L12 MnPt3, point defect Pd_Pt, 1 in 24 / r2SCAN-L / mean density of states in a window of roughly ±0.4 eV centred on EF: 0.788 states/eV per atom / near-EF spin polarization: 22.59 % / total magnetization of the cell: 34.35 Bohr magnetons / largest local magnetic moment (spin contribution): 3.863 Bohr magnetons
LaIr2Ge2 in P4/nmm, point defect V_Ge^0 (4-fold site), 30-atom cell / HISS / mean density of states in a window of roughly ±0.4 eV centred on EF: 0.406 states/eV per atom
La2ScPd4Si3 in P-4m2, neutral Pd vacancy (site 3 of 3), 30-atom cell / HISS / mean density of states in a window of roughly ±0.4 eV centred on EF: 0.480 states/eV per atom
Ta6IrRh in Pm-3 / r2SCAN / mean density of states in a window of roughly ±0.4 eV centred on EF: 0.536 states/eV per atom / enthalpy of mixing ΔH_mix from the Pm-3n end members Ta3Ir and Ta3Rh: 0.845 meV atom⁻¹
Mo4GaS8 in F-43m / BLYP (remark: doubtful: the cells may differ in a second way, such as a distortion that only some of them made, so their differences needn't come from the stated change) / mean density of states in a window of roughly ±0.4 eV centred on EF: 0.531 states/eV per atom
SrCoGa5 in P4/mmm, point defect Hf_Sr, 1 in 4 / HSE06 / mean density of states in a window of roughly ±0.4 eV centred on EF: 0.267 states/eV per atom
ordered TiTa0.5Nb0.5Co6 in P4/mmm, point defect Ag_Ti, 1 in 4 / r2SCAN / mean density of states in a window of roughly ±0.4 eV centred on EF: 0.786 states/eV per atom / near-EF spin polarization: -86.05 % / total magnetization of the cell: 21.17 Bohr magnetons / largest local magnetic moment (spin contribution): 1.381 Bohr magnetons
AlB3P2As2 in P3m1, point defect S_P (site 1 of 2), 1 in 8 / TPSS / mean density of states in a window of roughly ±0.4 eV centred on EF: 0.164 states/eV per atom
Ti3C2Si MAX phase, point defect La_Ti (6-fold site), 16.7% La / HSE06 / mean density of states in a window of roughly ±0.4 eV centred on EF: 0.204 states/eV per atom
ordered Sn0.5Si0.125Ge0.375 in P3m1 / AM05 / mean density of states in a window of roughly ±0.4 eV centred on EF: 0.048 states/eV per atom
Y3Ru2Au in P4/mmm, point defect Li_Au, 1 in 4 / PBEsol / mean density of states in a window of roughly ±0.4 eV centred on EF: 0.525 states/eV per atom
body-centered cubic Ta / r2SCAN+D3(BJ)-ATM+SOC / mean density of states in a window of roughly ±0.4 eV centred on EF: 1.310 states/eV per atom
WTiMo2S8 in P3m1, point defect W_Mo^0 (site 2 of 2), 36-atom cell / HSEsol+SOC / mean density of states in a window of roughly ±0.4 eV centred on EF: 0.097 states/eV per atom
CdI2-type TiTe2 / HSE06 / mean density of states in a window of roughly ±0.4 eV centred on EF: 0.317 states/eV per atom
SrPdRuGe2 in I-4m2, point defect V_Ge^0, 25-atom cell / r2SCAN-L / mean density of states in a window of roughly ±0.4 eV centred on EF: 0.471 states/eV per atom
InTe in Fm-3m, Cu substituting for In, 1 in 16 / r2SCAN+SOC / mean density of states in a window of roughly ±0.4 eV centred on EF: 0.395 states/eV per atom
Ta3WS7Se in Cm / HSE06 / mean density of states in a window of roughly ±0.4 eV centred on EF: 0.423 states/eV per atom
VFe2S4 in Cm / r2SCAN (remark: doubtful: a missing or small moment may come from starting with too little spin, or none) / mean density of states in a window of roughly ±0.4 eV centred on EF: 0.543 states/eV per atom / enthalpy of mixing ΔH_mix from the C2/m end members V3S4 and Fe3S4: 44.72 meV atom⁻¹
PdAuO2 in P63/mmc, point defect In_Au, 1 in 8 / TM / mean density of states in a window of roughly ±0.4 eV centred on EF: 0.569 states/eV per atom
La5Si3O in Fmmm, point defect S_O, 1 in 4 / WC (remark: doubtful: the cells may differ in a second way, such as a distortion that only some of them made, so their differences needn't come from the stated change) / mean density of states in a window of roughly ±0.4 eV centred on EF: 0.821 states/eV per atom
Mg4In2N in I41/amd, point defect V_N^0, 28-atom cell / WC / mean density of states in a window of roughly ±0.4 eV centred on EF: 0.258 states/eV per atom
W2TiMoTe8 in P-6m2, point defect O_i^0, 36-atom cell / BEEF-vdW / mean density of states in a window of roughly ±0.4 eV centred on EF: 0.311 states/eV per atom
In4Se3S2 in C2/m, point defect Sb_Se (5-fold site), 11.1% Sb / HSE06 / mean density of states in a window of roughly ±0.4 eV centred on EF: 0.197 states/eV per atom
Ca5AuSi2 in Fmmm, point defect Na_Ca (site 2 of 3), 1 in 20 / HISS / mean density of states in a window of roughly ±0.4 eV centred on EF: 0.408 states/eV per atom